DFT results

We ran revPBE+D3(BJ) on monoclinic magnesium cadmium zinc oxide (Mg2CdZn3O6) in Cm (remark: doubtful: it includes the strain energy of another functional's geometry) and found that its MgZnO2–CdZnO2 mixing energy (R3m endmembers as reference) is -6.808 meV atom⁻¹.